{"compound": "Hf4 N2 P1 Zn1", "space_group": "#187", "method": "DFT (r2SCAN)", "average Bader volume per Hf atom [Å³]": 13.3, "average Bader volume per Zn atom [Å³]": 22.7, "average Bader volume per P atom [Å³]": 20.1, "average Bader volume per N atom [Å³]": 12.3}
{"compound": "Ca8 Mg1 Pd2", "space_group": "#12", "method": "DFT (r2SCAN)", "interband imaginary permittivity ε″ at 0.5 eV": 86, "interband imaginary permittivity ε″ at 0.75 eV": 51, "interband imaginary permittivity ε″ at 1 eV": 31, "interband imaginary permittivity ε″ at 1.25 eV": 18, "interband imaginary permittivity ε″ at 1.5 eV": 12, "interband imaginary permittivity ε″ at 2 eV": 5.6}
{"compound": "AgAu2Zn", "space_group": "Immm", "method": "DFT (r2SCAN)", "interband imaginary permittivity ε″ at 3 eV": 7.0, "interband imaginary permittivity ε″ at 5 eV": 4.2}
{"compound": "CaMgAu2", "space_group": "R-3m", "method": "DFT (r2SCAN)", "spectral width of the hyperbolic regime [eV]": 0.00, "mean imaginary part of the interband dielectric function from 800 to 2500 nm": 20}